According to PBEsol, an isolated Pd adatom on 2 ML of pseudomorphic Pd on Mo(110) (remark: the same calculation in r2SCAN+rVV10 missed its lab check on metal adatoms; the adatom is partly embedded, or the surface buckles under it; probably depends on the cell's size; the added element's arrangement is assumed) has an adsorption energy referenced to the isolated gas-phase atom (negative if bound) of -3.532 eV. At the PBEsol on HSE06 geometries level, Al on Zr's site next to C on O's site in monoclinic ZrO2 [P21/c] (charge 0, spin 1/2, on the O site with 3 Zr at a mean 2.09 Å, about C1 symmetry, nucleus: O with 3 Zr at 2.10 to 2.19 Å, 2.76 Å from the atom with the most spin) (remark: this charge is never the stable one) shows a ¹⁷O isotropic hyperfine coupling constant of -11.5 MHz, a ¹⁷O anisotropic hfi parameter (A∥ − a)/2 of -5.98 MHz, a nuclear quadrupole coupling constant of ¹⁷O of 0.34 MHz and a local spin population from Voronoi analysis of 0.042 electrons. At the r²SCAN-D4/SMD//B3LYP-D4 level, the aqueous etch step in which HF breaks the Si-O bond of the Zr-silicate cluster SiF3-OZr(OH)3 (1 M etchant, 3 more waters treated explicitly, associative channel) (remark: this method missed its lab check; the change with temperature is unreliable; the metal has fewer neighbors than in many solids, so may react far more easily than its film; the metal may hold too few waters; forms with a further bridge, which can be much lower, were left out) shows a per-bond log10 TST rate (rate in s⁻¹) for 1 M etchant at T = 80 °C of 7.7. At the r2SCAN level, ZrO2 in the orthorhombic Pbcn structure with 12.5% Sc and 6.25% W substitution on the cation sublattice (cell and ions relaxed to zero stress, single Zr26Sc4W2O64 SQS cell) (remark: not checked against measurements) shows a min(apc, bpc, cpc) of 4.956 angstrom, a middle pseudocubic lattice parameter of 5.220 angstrom and a maximum pseudocubic lattice parameter of 5.723 angstrom.